Computed values

Calculations on SiGe₅N₈ in Cc, monoclinic with HSE12 yield a calculated direct gap E_g,dir of 4.982 eV.

With LDA, we obtain for gamma-TiCu in P4/nmm (+3% biaxial strain in the (110) plane) a lowest zone-center optical phonon frequency (negative if imaginary) of 162.1 1/cm.

With HISS, we obtain for Al₂Cu₂PtIrHf₂ in P4̄m2, tetragonal a calculated E_g of 0.00 eV.

Calculations on Ca2PdNiZn in Imm2 with r²SCAN+rVV10 yield a N(E) within ~0.2 eV of E_F of 0.448 states/eV per atom.

Calculations on Pd₃AuW₂ in Pmm2, orthorhombic (uniaxial strain ∥ [001]: +2.4%, transverse dimensions constant) with PBEsol (remark: without LO-TO splitting) yield an ω_max(Γ) of 206 1/cm.

With r2SCAN, we obtain for Zn₃PdCa₂ in R3̄m, rhombohedral an atomic volume of 19.1 Å3/atom.

With MACE-MPA-0+D3(BJ) (machine-learned potential), we obtain for HfCl₃Br in Pmn2₁, orthorhombic a lowest zone-center optical phonon frequency (negative if imaginary) of 25.52 1/cm.

Calculations on MgZrTeO6 in P312 (+1% biaxial strain in the (11-20) plane) with HSE06 yield a relative change in the (112̄0) interplanar spacing of -0.731 %.

With HSE06, we obtain for Ga₂In₂NSb₃ in P3m1, trigonal a bulk elastic modulus of 57 GPa.

With PET-OMat-S (machine-learned potential), we obtain for CuNiRhHf in Pmmm, orthorhombic (-1.6% biaxial strain parallel to (001)) (remark: without LO-TO splitting) an ω_max(Γ) of 232 1/cm.

Calculations on CdLiPS₄ in I4̄, tetragonal (fixed LiCdPSe₄ cell) with PBEsol yield a lowest zone-center optical phonon frequency (negative if imaginary) of 61.77 1/cm, a mean clamped-ion dielectric constant of 4.485, a directionally averaged long-wavelength refractive index of 2.118 and an extraordinary minus ordinary refractive index of 0.064.

With r²SCANh, we obtain for FeSbS in P2₁/c, monoclinic a calculated E_g of 1.33 eV.